DFT (r2SCAN) gives tetragonal NbSiC₂ (P4̄m2, No. 115) a mass density of 4.863 g/cm³, a mean nearest-neighbour (NN) spacing of 1.967 Å, a unit cell dimension a of 3.209 Å, a unit-cell parameter c of 4.808 Å and an average distance from the Nb site to its 4 nearest neighbors of 2.090 Å.

DFT (PBEsol) predicts that cubic ZnO (zinc oxide) (F4̄3m, No. 216) ((001) plane strained biaxially by -2%) has a mass density of 5.796 g/cm³, a mean nearest-neighbour (NN) spacing of 1.965 Å, a shortest O–neighbor distance in the first coordination shell of 1.965 Å, a maximum first-shell O–neighbour separation r_max of 1.965 Å and a strain perpendicular to the (001) plane of 3.037 %. In experiments on unstrained ZnO (P63mc), the density is 5.606 g/cm³ (bulk).

DFT (r2SCAN) gives TiTa2C3 (P-3m1) a mass density of 11.37 g/cm³, a mean nearest-neighbour (NN) spacing of 2.209 Å, a unit cell dimension a of 3.135 Å, a unit-cell parameter c of 7.649 Å and an average distance from the Ti site to its 6 nearest neighbors of 2.200 Å.

DFT (PBEsol) gives ZrNbSi2 (R-3m) a mass density of 5.631 g/cm³, a mean nearest-neighbour (NN) spacing of 2.585 Å, a unit cell dimension a of 3.669 Å, a unit-cell parameter c of 18.24 Å and an average distance from the Nb site to its 6 nearest neighbors of 2.563 Å.

r2SCAN+D3(BJ) gives CdI2-type ZnH₂O₂ a mass density of 4.188 g/cm³, a mean nearest-neighbour (NN) spacing of 1.195 Å, a unit cell dimension a of 3.177 Å and a unit-cell parameter c of 4.507 Å. In the lab, it shows a density of 4 g/cm³ (CdI2 type (C6), high-pressure form, powder, synthesised above 120 kbar at 400 C) and a = 3.19, c = 4.66 Å (CdI2 type (C6)).

DFT (PBEsol) gives Hf2CN (P4/mmm) a mass density of 13.47 g/cm³, a mean nearest-neighbour (NN) spacing of 2.276 Å, a mean separation ⟨d⟩ between carbon and its 6 closest neighbors of 2.277 Å and a mean separation ⟨d⟩ between nitrogen and its 6 closest neighbors of 2.277 Å.

DFT (PBEsol) predicts that β-Li₃Sb (uniaxial strain ∥ [110]: -0.8%) has a mass density of 3.480 g/cm³, a mean nearest-neighbour (NN) spacing of 2.801 Å, a shortest Sb–neighbor distance in the first coordination shell of 2.801 Å, a maximum first-shell Sb–neighbour separation r_max of 2.811 Å and an average Poisson strain of 0.156 %. Measurements on unstrained Li3Sb (β, Fm-3m) find a density of 3.29 g/cm³.

DFT (PBEsol) gives cubic WV₂ intermetallic (Fd3̄m, No. 227) a mass density of 11.45 g/cm³, a mean nearest-neighbour (NN) spacing of 2.588 Å, a unit cell dimension a of 6.922 Å and an average distance from the W site to its 16 nearest neighbors of 2.901 Å.

DFT (PBEsol) predicts that rhombohedral TaVMoC₂ (tantalum vanadium molybdenum carbide) (R3m, No. 160) has a mass density of 10.40 g/cm³, a mean nearest-neighbour (NN) spacing of 2.099 Å, a unit cell dimension a of 3.023 Å, a unit-cell parameter c of 21.30 Å and an average distance from the Ta site to its 3 nearest neighbors of 2.135 Å.

DFT (PBEsol) gives MgB2C2 (P-3m1) a mass density of 3.164 g/cm³, a mean nearest-neighbour (NN) spacing of 1.784 Å, a unit cell dimension a of 2.817 Å, a unit-cell parameter c of 5.341 Å and an average distance from the B site to its 4 nearest neighbors of 1.706 Å.

DFT (PBEsol) predicts that RbCaSb (P4/nmm) has a mass density of 3.440 g/cm³, a mean nearest-neighbour (NN) spacing of 3.320 Å, a unit cell dimension a of 5.332 Å, a unit-cell parameter c of 8.398 Å and an average distance from the Sb site to its 4 nearest neighbors of 3.139 Å.

DFT (PBEsol) predicts that cubic Pb₄TeS₃ (Pm3̄m, No. 221) has a mass density of 7.886 g/cm³, a mean nearest-neighbour (NN) spacing of 3.026 Å, a unit cell dimension a of 6.052 Å, a mean separation ⟨d⟩ between tellurium and its 6 closest neighbors of 3.026 Å and a mean separation ⟨d⟩ between sulfur and its 6 closest neighbors of 3.026 Å.

DFT (PBEsol) predicts that B2 ScAg (Pm3̄m, No. 221) has a mass density of 6.555 g/cm³, a mean nearest-neighbour (NN) spacing of 2.930 Å, a unit cell dimension a of 3.383 Å and an average distance from the Ag site to its 8 nearest neighbors of 2.930 Å. Experiment gives it a = 3.412 Å (CsCl type, 298 K).

DFT (PBEsol) gives tetragonal ZrCu intermetallic (P4/nmm, No. 129) a mass density of 7.631 g/cm³, a mean nearest-neighbour (NN) spacing of 2.682 Å, a unit cell dimension a of 3.256 Å, a unit-cell parameter c of 6.355 Å and an average distance from the Zr site to its 14 nearest neighbors of 3.056 Å. In the lab, ZrCu (amorphous, metallic glass) shows a density of 7.33 g/cm³.

DFT (PBEsol) gives CsCl-type IrGa (Pm3̄m, No. 221) a mass density of 15.77 g/cm³, a mean nearest-neighbour (NN) spacing of 2.616 Å, a unit cell dimension a of 3.021 Å and an average distance from the Ir site to its 8 nearest neighbors of 2.616 Å. Measurements on it find a = 3.004 Å (CsCl type).

DFT (PBEsol) predicts that chalcopyrite CuAlSe₂ has a mass density of 4.835 g/cm³, a mean nearest-neighbour (NN) spacing of 2.398 Å, a unit cell dimension a of 5.562 Å, a unit-cell parameter c of 11.04 Å and an average distance from the Al site to its 4 nearest neighbors of 2.410 Å. Measurements on CuAlSe2 (I-42d) find a density of 4.7 g/cm³ (chalcopyrite) and a = 5.617, c = 10.92 Å (chalcopyrite, 298 K).